Calculated properties

At the r2SCAN+rVV10 on rev-vdW-DF2 geometries level, an ordered monolayer of the thiol C12H10S (R-SH → RS* + H*, R = biphenyl-4-yl, H* on a surface anion) on uncoated rutile-phase TiO2(110) (2.61 molecules/nm², 1 per cell) (remark: this kind of calculation missed its lab check; sensitive to the slab's thickness; such changes were mostly too negative) shows a ΔΦ (vacuum level shift, no band bending) of -0.51 eV.
According to r2SCAN with HSE06 band edges, La on In's site in InAl3P4 (P-43m) (an ordered alloy) has a max. stable charge state q of 1 e and a q_min (lowest stable charge state) of 0.00 e.
At the optB88-vdW//rev-vdW-DF2 level, the Co(CH2CHCH2)(CO)3* → Co(CO)3* + CH2CHCH2* step on Si-terminated CoSi2(111) already holding 5.4 CH3* per nm² (simulation cell of 1.49 nm² in the surface plane) (remark: the same calculation in rev-vdW-DF2 missed its lab check on clean surfaces' barriers; the barrier may be far too high, as the path may not begin at the reactant's lowest pose; the surface itself rearranges; a lower path may have been missed) shows an apparent activation energy relative to the gas-phase reactant of 0.11 eV.
According to DFT-r2SCAN, an O atom (bonded to 1 In and 3 Zn at 2.02 to 2.23 Å) in indium zinc oxide (amorphous, 1 In per 5 Zn) (pristine structure from quench run 3) (remark: such values missed their lab check; a learned potential made the glass) has a ¹⁷O C_Q of 2.63 MHz and an asymmetry parameter η of the electric field gradient tensor of 0.86.
At the RPBE//r2SCAN+rVV10 level, the etch step F(g) → F (on its neighbour Si), with none of the surface's bonds parted, though Ge-Si is stretched to 3.0 Å (the first reaction of F• near the Si-Si back bond of (*GeF)(*Si)2SiF) on Si0.5Ge0.5(100)-(2×1), with one F on each dimer atom (near the site: one Si atom starts bonded to Si at 2.35, Ge at 2.39, Ge at 2.40, Ge at 2.40 Å, 1.22 nm² cell) (remark: not checked against measurements; its electronic state is in doubt; one random arrangement of the alloy) shows a reaction energy referenced to the separated reactants of -3.45 eV.
According to rev-vdW-DF2, H2O adsorbed on the MeCp-precovered Ir(211) surface (1.6 MeCp/nm²) (simulation cell of 1.82 nm² in the surface plane) (remark: this method missed its lab check on clean surfaces) has an E_ads (negative if bound) of -0.64 eV.
At the PBE0-D3(BJ)//ωB97X-D3(BJ) level, the gas-phase ion-pair formation e⁻ + MoCl5(OSiMe3) → MoCl5⁻ + OSiMe3⁺ (rearranged) + e⁻ (remark: not checked against measurements) shows a thermochemical threshold at 0 K of 4.44 eV.
At the r2SCAN on HSE06 geometries level, a nearest-neighbor Ca_Al–Ge_Al pair in wurtzite aluminium nitride (charge +1, spin 1/2, about C1 symmetry, nucleus: Ca with 5 N at 2.17 to 2.90 Å, part of the defect, 2.21 Å from the atom with the most spin) shows a CQ(⁴³Ca) of -3.20 MHz and a spin density integrated over the atom's Voronoi cell of 0.048 electrons.
At the harmonic transition-state theory on r2SCAN+rVV10//rev-vdW-DF2 level, the reaction Rh(cod)(Cp)* → Rh(cyclo[CCHCHCHCH])(cod)* + H* on Rh(211) precovered with 1.1 (Cp) per nm² (1.78 nm² cell, cod: 1,5-cyclooctadiene) (remark: the same calculation in rev-vdW-DF2 missed its lab check on clean surfaces' barriers; the slab's lower magnetic state isn't used; may be too fast, as any rise to the separated fragments isn't counted) shows a log10(reaction probability per collision from the gas) at 300 °C, site blocking by the layer ignored of 0.0.
At the transition-state theory with Eckart tunneling on ωB97M-V//ωB97X-D3(BJ) level, the gas-phase protolysis Pt(CH3)2(cod) + (CH3)3CNH2 → Pt((CH3)3CNH)(CH3)(cod) + CH4 (cod: 1,5-cyclooctadiene) (remark: this method missed its lab check on rates) shows a log10 per-collision reaction probability (HPL, 100 °C) of -28.6, a log10 per-collision reaction probability (HPL, 200 °C) of -24.3, a log10 per-collision reaction probability (HPL, 300 °C) of -21.3 and a log10 per-collision reaction probability (HPL, 400 °C) of -19.1.
At the B3LYP-D4/C-PCM level, the third TS in the Si-O bond-breaking reaction between H2F3⁻(aq) and the SiO2 model cluster Si(OH)F2-OSi(OH)3 (3 further explicit waters, etchant at 1 mol/L, associative path; at this point: Si-F forms and H transfer) shows a d(Si–O) for the bond to the leaving group of 1.658 Å, an absolute value of the imaginary frequency of 81 1/cm, a length of the forming Si–F bond of 2.753 Å and an angle between the forming bond and the leaving-group bond of 78 °.
At the HSE06 on r2SCAN geometries level, a Ga atom (bonded to 4 O; 3.70 Å from the defect) at an O vacancy (charge 0; the missing O was bonded to 3 Ga; nearest metals Ga at 1.5 Å, Ga at 1.8 Å, Ga at 2.4 Å, Ga at 2.9 Å and In at 3.6 Å) in indium gallium oxide (amorphous, 1 In per 5 Ga) (remark: such values missed their lab check; a learned potential made the glass) shows a ⁷¹Ga NMR quadrupolar coupling parameter C_Q of 14.0 MHz.
At the HSE06 ΔSCF on r2SCAN geometries level, the metal atom (of those within 4 Å) whose 1s level changes most at interstitial H (charge +1) in non-crystalline In–Ga–Zn oxide with [In]:[Ga]:[Zn] = 4:1:1 (remark: not checked against measurements; a learned potential made the glass; some sites include a lasting rearrangement of the glass) shows a site-to-site variation (1σ) in the Zn 2p core-level shift across the 4 sites where the atom in question is Zn of 0.42 eV.
At the PBEsol on r2SCAN+rVV10 geometries level, a proton bound to O at the 180° domain wall on (110) in tetragonal PbTiO3 (with a and b clamped to SrTiO3, charge +1, defect at (0.5, 0.5, 0) of the non-polar parent's cell, one defect per 91 Å² of wall) (remark: not checked against measurements; uncorrected for its images' field, which can attract the wall) shows a barrier to the wall stepping through the defect in the more favorable direction of 0.045 eV, a barrier to the wall stepping through the defect in the less favorable direction of 0.047 eV, an overall barrier to wall passage through the defect, lower-barrier direction of 0.488 eV and an overall energy barrier for the domain wall to pass the defect, harder direction of 0.488 eV.
At the harmonic transition-state theory on RPBE//rev-vdW-DF2 level, the reaction CH3O* → HCHO* + H* on Al/Ru-terminated RuAl(110) shows a log10 kf(200 °C) in s⁻¹ of 5.7, a log10 kf(300 °C) in s⁻¹ of 6.8, a log10 kf(400 °C) in s⁻¹ of 7.7 and a log10 of the reverse rate constant in s⁻¹ at 300 °C, per site at unit coverages of 5.8.
At the r2SCAN on HSE06 geometries level, a nearest-neighbor Li_Ga–Vac_O pair in beta-gallia (No. 12) (charge +2, spin 1, on the Ga site with 4 O at a mean 1.84 Å and the O site with 3 Ga at a mean 1.91 Å, about Cs symmetry, nucleus: Ga with 4 O at 1.83 to 1.89 Å, 1.89 Å from the atom with the most spin, mean of 2 alike) (remark: the isotropic part lacks core polarization; in a test radical the isotropic part was over 25% off the all-electron value) shows a ⁶⁹Ga isotropic hyperfine coupling of -36.9 MHz and a ⁶⁹Ga anisotropic hyperfine parameter b (A∥ = a + 2b) of 0.67 MHz.
According to ωB97M-V/SMD//B3LYP-D4, the aqueous cleavage of the Ti-O bond of Ti(OH)3-OTi(OH)3 (a cluster model of TiO2) by HF (no further explicit waters, etchant at 1 mol/L, a path on which the metal first binds the new group) (remark: this method missed its lab check; the change with temperature is unreliable; the metal has fewer neighbors than in many solids, so may react far more easily than its film; the metal may hold too few waters; ωB97M-V's barriers on metals are below measured ones; forms with a further bridge, which can be much lower, were left out) has a Gibbs free energy barrier at 80 °C (largest rise from the reactants or any preceding minimum) of 71.7 kJ/mol and a log10 of the reaction rate per bond in 1/s from the Eyring equation at 80 °C with 1 M etchant of 2.3.
At the r2SCAN+rVV10 level, the reaction Si-O + H2 → Si-H + H-O of one molecule with one Si-O bond in vitreous Zn2SiO4 (at one 1.62 Å bond chosen for a low-energy saddle point, where the Si under attack has 4 O neighbours and the leaving O has 1 Si and 2 Zn, its other bonds lying at 120° and 141° to this one) (remark: a learned potential made the glass; other bonds change too; reducing the cations instead may be far more favourable; rough, as the saddle's unstable mode wasn't resolved; the attacked bond doesn't fully break) shows a change in zero-point energy from the isolated gas molecule and empty glass to the transition state of 0.21 eV.
At the DFT-HSE06 level, P substituting for C close to the interface between SiO2 and 4H-SiC(11-20) (depth 2.1 Å in 4H-SiC, interface 1) (remark: one site in one model; this method missed its lab check) shows a thermodynamic transition level ε(+1/0) relative to the 4H-SiC valence band maximum of 1.38 eV and a thermodynamic transition level ε(0/-1) relative to the 4H-SiC valence band maximum of 2.31 eV.
According to harmonic transition-state theory on r2SCAN+rVV10//rev-vdW-DF2, the reaction SiH4* → SiH3* + H* on Si-terminated Mo3Si(110) precovered with 8.9 Cl per nm² (1.35 nm² cell) (remark: the same calculation in rev-vdW-DF2 missed its lab check on clean surfaces' barriers; the layer rearranges into a higher form than its reference, and a lower one may exist) has a log10 kf(200 °C) in s⁻¹ of -1.3, a log10 kf(300 °C) in s⁻¹ of 0.6, a log10 kf(400 °C) in s⁻¹ of 2.0, a log10 of the reverse rate constant in s⁻¹ at 300 °C, per site at unit coverages of 7.4 and a log10(reaction probability per collision from the gas) at 300 °C, site blocking by the layer ignored of -10.7.
According to rev-vdW-DF2, a parallel bilayer of CdI2-type ZnBr2 on SnS2 midway between AbC AbC and AbC BcA stacking (sites lettered from the bottom, anions in capitals, strained to a common lattice) (remark: not checked against measurements) has an electrostatic potential step Δφ across the slab (vacuum above minus below) of 102.1 mV.
At the r2SCAN+rVV10 level, the band of the antisymmetric deformation of CH3 bonded to Si (mixed with the antisymmetric deformation of CH3 bonded to Ru and Si; 2 modes per cell) at the reacting site after the step SiHMe3 → SiMe3* + H* on clean Ru(0001) (lateral cell size 1.0 nm²) (remark: not checked against measurements; the product may have lower forms) shows an infrared intensity I⊥ (per cell, field perpendicular to the surface plane) of 0.5 km/mol.
At the ωB97M-V//ωB97X-D3(BJ) level, the gas-phase formation of RuHF4 and GeH3F from RuF5 and GeH4 via ligand exchange shows an Eckart-barrier tunneling enhancement factor at the highest saddle point at 100 °C of 1, an Eckart-barrier tunneling enhancement factor at the highest saddle point at 200 °C of 1, an Eckart-barrier tunneling enhancement factor at the highest saddle point at 300 °C of 1 and an Eckart-barrier tunneling enhancement factor at the highest saddle point at 400 °C of 1.
According to r2SCAN+rVV10, the reaction NH2* → NH* + H* (decomposition of an adsorbed fragment; the group's H moves to a surface C atom that is bonded to its site) at two bonded surface atoms (C-NH2 and bare C) on otherwise H-covered diamond(110) surface (periodic cell with a 1.07 nm² cross section) (remark: its k-points omit Γ, so the gap may be too wide) has an E_HOMO − E_vac of the slab before the reaction step of -3.64 eV and a pre-reaction slab LUMO (vs. vacuum) of -1.43 eV.
According to HISS, a Ge dangling bond backed by two Si and one Ge near the interface of SiO2 on relaxed Si0.25Ge0.75(001) (1.4 Å into the Si0.25Ge0.75 from interface 1, total charge +1, reaction: Ge-H → bare Ge + H in a nearby bond) (remark: one path at one site in one model; the same calculation in HSE06 missed its lab check) has an Ea,rev of 0.71 eV.
According to r2SCAN+rVV10, the band of the Si-O stretch of O bonded to two Hf and Si (one mode per cell) at the reacting site after the step O-H* + SiMe3(NMe2) → O-SiMe3* + HNMe2 on hydroxylated m-HfO2(-111) (2.3 terminal OH and 2.3 μ-OH per nm²) (lateral cell size 1.3 nm²) (remark: the product may have lower forms) has an average length of the stretching bonds of 1.657 Å, an axial component of the bond's Cartesian interatomic force constant of 21.2 eV/Å² and a contrib. of named motion to band of 70 %.
At the DFT-r2SCAN level, MgZnO2 (Pmc2₁) with 6.25% Hf substitution for Zn (1.3×10²¹ cm⁻³) (chemically ordered alloy, periodic neutral impurities, r2SCAN lattice of the undoped host, spin-orbit coupling neglected) (remark: not checked against measurements) shows a doping-induced valence band edge shift (aligned at the host cores) of -0.071 eV, an unfolded spectral weight of the valence band maximum of 83 % and a fraction of the valence band edge state on hafnium of 0.1 %.
At the HSE06 on r2SCAN geometries level, a Ga atom (bonded to 4 O at 1.82 to 1.87 Å) (the higher in coupling of 2 such) in amorphous Ga-Zn oxide (Ga:Zn = 5:1) (defect-free, quenched sample 8) (remark: such values missed their lab check; a learned potential made the glass) shows a ⁷¹Ga NMR quadrupolar coupling parameter C_Q of 11.4 MHz.
According to ωB97X-D3(BJ), the transition state of the gas-phase ligand exchange Sn(C2H5)Cl3 + Zn(C2H5)2 → Sn(C2H5)2Cl2 + Zn(C2H5)Cl (singlet path) has a length of the Sn-Cl bond being cleaved of 2.37 Å, a breaking-bond Sn-Cl MBO of 0.84, a length of the Zn-C bond being cleaved of 2.02 Å, a breaking-bond Zn-C MBO of 0.76, a length of the forming Sn–C bond of 2.77 Å and a forming-bond Sn-C Mayer BO of 0.28.
According to HISS, interstitial O near the Al2O3/GaN(0001) interface (3.8 Å into the amorphous Al2O3 from interface 1, the Ga face, (0001), of GaN against Al2O3, bonded to 2 Al + 1 Ga at charge 0, bonded to 2 Al + 1 Ga at charge -2, Fermi level at the VBM of GaN, against O2 molecules) (remark: one site in one model; the defect moves or rebonds away from this site; not checked against measurements) has a formation energy of the defect with charge q = 0 of 0.62 eV and a formation energy of the defect with charge q = -1 of 2.34 eV.
According to DLPNO-CCSD(T)/CBS//B3LYP-D4 plus ωB97M-V/SMD solvation, the aqueous Si(OSiH3)3-OH + F⁻ reaction (Si–O cleavage, SiO2 cluster model) (3 additional explicit water molecules, 1 M etchant, associative mechanism) (remark: this method missed its lab check) has a G(product complex) − G(separated reactants) at 25 °C of 88.8 kJ/mol.
At the DD-r2SCAN level, Si on Ge's site next to a vacancy of Ge in diamond-cubic Ge (Fd-3m) (net spin 1 μB at charge -1 and 2 μB at charge -2) (remark: the spin is unsure; the pair isn't bound at some charges; such barriers missed their lab check, and real ones can be far lower) shows a ΔEb for e⁻ capture (Marcus), initial charge state -1 of 0.77 eV and a Marcus hole-capture barrier, q = -2 of 0.73 eV.